surface reaction CH₃CH₂OH* + O* ⟶ CH₃CH₂O* + OH* on the Ru(0001) slab
functional: harmonic transition-state theory on rev-vdW-DF2
remark: this method missed its lab check on barriers
log10 of the forward rate constant in s⁻¹ (200 °C, per site at unit coverages): 8.9
log10 of the forward rate constant in s⁻¹ (300 °C, per site at unit coverages): 9.5
log10 of the forward rate constant in s⁻¹ (400 °C, per site at unit coverages): 9.9
log10 of the backward rate constant in s⁻¹ (300 °C, per site at unit coverages): 9.3

p(2×2) asymmetric-dimer reconstruction of clean Si(100), surface Si atom (bonded to 3 Si, and to Cl of the adsorbate; 0.5 Å below the adsorbate-free surface's top heavy atom) beside intact adsorbed SiMe3Cl, surface coverage 0.85 nm⁻²
functional: r2SCAN ΔSCF on r2SCAN+rVV10 geometries
remark: its lab check passed, but had no case like this; at best metastable, as a reacted form is lower
core-level Si 2p3/2 binding energy (from the vacuum level of the adsorbate-free surface, calibrated to one measured line): 105.06 eV
core-level Si 2p3/2 binding-energy shift (relative to the substrate's own line): 0.81 eV
initial-state part of the Si 2p3/2 shift (relative to the substrate's own line): 0.83 eV
final-state (screening) part of the Si 2p3/2 shift (relative to the substrate's own line): -0.02 eV

monoclinic hafnium oxide, Cu substitutional on Hf (Cu_Hf), chemical potentials referenced to the elemental phases
functional: HSE06
remark: a hybrid suits this metal reservoir poorly; not checked against measurements
formation energy with Fermi level in mid gap: 9.28 eV
most stable charge with Fermi level in mid gap: -2 e
formation energy with Fermi level at valence band top (charge +3): 10.55 eV
formation energy with Fermi level at valence band top (charge +2): 10.99 eV
formation energy with Fermi level at valence band top (charge +1): 11.59 eV
formation energy with Fermi level at valence band top (charge -1): 13.47 eV

amorphous SiO2 with 4.1 OH per nm², reaction [C2H3O2]* + Hf(MeCp)2Me(OMe) → Me* + [C2H3O2]Hf(MeCp)2(OMe) (Hf(MeCp)2Me(OMe) = methoxo(methyl)bis(methylcyclopentadienyl)hafnium) at a full inhibitor layer of acetic acid (bound by AcOH + OH* → C2H3O2* + H2O; 3.4 per nm²), less one molecule per cell,, 1.45 nm² cell, gas at 10 Pa
functional: transition-state theory on rev-vdW-DF2//r2SCAN+rVV10
remark: not checked against measurements; an unconfirmed saddle; one patch of a glass that a learned potential made; the slab has a lower form; with estimated vibrations
log10 of the rate constant of the reaction from the adsorbed state in s⁻¹ (250 °C): -7.1